| Compound | System | Method | Remark | Result |
|---|---|---|---|---|
| clean C54-TiSi2(001) | reaction C4H10O3P* + H2 → BuPO3H2 + H* at a full inhibitor layer of butylphosphonic acid (bound by BuPO3H2 → PC4H10O3* + H*; 3.8 per nm²), 1.57 nm² cell | r²SCAN+rVV10 | this method missed its lab check on layers' densities and losses; a higher saddle may lie on the way; the slab has a lower form | activation energy from the adsorbed state 0.81 eV; apparent barrier (transition state vs. separated reactants) 0.79 eV |
| amorphous Al2O3 with 7.2 OH/nm² | reaction C10H23OSi* + H2 → C10H24OSi + H* at a full inhibitor layer of (dimethylamino)dimethyl(octyl)silane (bound by SiMe2(nOct)(NMe2) + H* → SiC10H23* + C2H7N; 2.7 per nm²), 1.11 nm² cell | r²SCAN+rVV10 | this method missed its lab check on layers' densities and losses; crowded by its periodic images; includes a surface proton's move; one patch of a glass that a learned potential made; the slab has a lower form | activation energy from the adsorbed state 1.82 eV |
| amorphous Ta2O5 with 4.7 OH per nm² | reaction C2H5O* + H2O → EtOH + OH* at a full inhibitor layer of ethanol (bound by EtOH + OH* → C2H5O* + H2O; 4.7 per nm²), 1.27 nm² cell | HSE06-D3(BJ)//r²SCAN+rVV10 | r2SCAN+rVV10 missed its lab check on layers' densities and losses; one patch of a glass that a learned potential made; the slab has a lower form | activation energy from the adsorbed state 0.66 eV; apparent barrier (transition state vs. separated reactants) 0.12 eV; energy change of reaction from isolated reactants to adsorbed products -0.20 eV; ΔE_rxn (separated reactants → separated products) 0.38 eV; ΔE_des (gaseous product) 0.58 eV |
| bare Rh(111) slab | reaction C5H14NSi* → CH2* + C4H12NSi* at a full inhibitor layer of (dimethylamino)trimethylsilane (bound by SiMe3(NMe2) → SiC5H14N* + ½ H2; 2.0 per nm²), 0.99 nm² cell | rev-vdW-DF2//r²SCAN+rVV10 | r2SCAN+rVV10 missed its lab check on layers' densities and losses; its electronic state is in doubt; r2SCAN+rVV10's magnetism here may be an artefact | activation energy E_a 0.22 eV |
| amorphous Si3N4 with 4.3 NH2 and 4.3 NH per nm² | reaction N-H* + HfCp(NMe2)3 → N-Hf(NMe2)3* + CpH (HfCp(NMe2)3 = (cyclopentadienyl)tris(dimethylamido)hafnium), 1.16 nm² cell | optB88-vdW//r²SCAN+rVV10 | r2SCAN+rVV10 missed its lab check on barriers; a lower, reacted state exists; crowded by its periodic images; its edge-sharing tetrahedra may be unusually reactive; one patch of a glass that a learned potential made; the slab has a lower form | activation energy from the adsorbed state 1.25 eV |
| bare (100) face of TiN | reaction Mo(CO)6 → Mo(CO)5* + CO* at a full inhibitor layer of pivalic acid (bound by tBuCOOH → C5H9O2* + ½ H2; 3.9 per nm²), less one molecule per cell,, 1.78 nm² cell | rev-vdW-DF2//r²SCAN+rVV10 | not checked against measurements; its electronic state is in doubt | activation energy from the adsorbed state 3.05 eV; energy change of reaction from isolated reactants to adsorbed products 0.38 eV |
| Ru(0001) + (2×2)-O_hcp at θ = 1/4 | reaction Hf(MeCp)2Me(OMe) → Hf(MeCp)2(OMe)* + Me* (Hf(MeCp)2Me(OMe) = methoxo(methyl)bis(methylcyclopentadienyl)hafnium), 1.01 nm² cell | optB88-vdW//r²SCAN+rVV10 | r2SCAN+rVV10 missed its lab check on barriers; a lower path may exist; crowded by its periodic images | activation energy from the adsorbed state 0.13 eV; apparent barrier (transition state vs. separated reactants) -1.39 eV |
| bare Cu(111) slab | reaction Si(OH)(OtBu)3 → Si(OtBu)3* + OH* (Si(OH)(OtBu)3 = tris(tert-butoxy)(hydroxy)silane), 1.48 nm² cell | optB88-vdW//r²SCAN+rVV10 | r2SCAN+rVV10 missed its lab check on barriers | activation energy from the adsorbed state 1.68 eV; apparent barrier (transition state vs. separated reactants) 0.46 eV |
| disordered RuO2 layer on Ru(0001), with 3.8 OH per nm² (a model of ruthenium's native oxide), carrying the product of MoCl5 → MoCl4* + Cl* | reaction MoCl4* + H2 → MoHCl3* + HCl, 1.57 nm² cell | optB88-vdW//r²SCAN+rVV10 | not checked against measurements; a lower path may exist; a structure isn't fully relaxed; its electronic state is in doubt; one patch of a glass that a learned potential made; the precursor's own reaction is doubtful | activation energy from the adsorbed state 1.13 eV; apparent barrier (transition state vs. separated reactants) 1.06 eV |
| amorphous WO3 with 4.1 OH per nm² (a model of tungsten's native oxide), carrying the product of O-H* + Ru(tmm)(CO)3 → O-Ru(CO)3(tmm·H)* | reaction Ru(CO)3(tmm·H)* + H2 → RuH(CO)3(tmm·H)* + H* (with that H on an atom that held the fragment), 1.46 nm² cell | ωB97M-V//r²SCAN+rVV10 | not checked against measurements; one patch of a glass that a learned potential made | activation energy from the adsorbed state 1.22 eV; apparent barrier (transition state vs. separated reactants) 1.13 eV |
| methyl-terminated amorphous SiO2 with residual OH (2.8 Si-CH3 and 1.4 OH per nm²), a model of SiOCH | reaction O-H* + Cu(hfac)2 → O-Cu(hfac)* + Hhfac (Cu(hfac)2 = bis(hexafluoroacetylacetonato)copper), 2.90 nm² cell | HSE06-D3(BJ)//r²SCAN+rVV10 | r2SCAN+rVV10 missed its lab check on barriers; one patch of a glass that a learned potential made; the slab may have a lower form | activation energy from the adsorbed state 1.19 eV; apparent barrier (transition state vs. separated reactants) 0.03 eV |
| bare Pt(111) slab | reaction Hf(OiPr)4 → C12H27HfO4* + H* (by C-H scission; Hf(OiPr)4 = tetraisopropoxohafnium), 1.67 nm² cell | rev-vdW-DF2//r²SCAN+rVV10 | r2SCAN+rVV10 missed its lab check on barriers; its electronic state is in doubt | activation energy from the adsorbed state 0.37 eV; apparent barrier (transition state vs. separated reactants) -1.91 eV |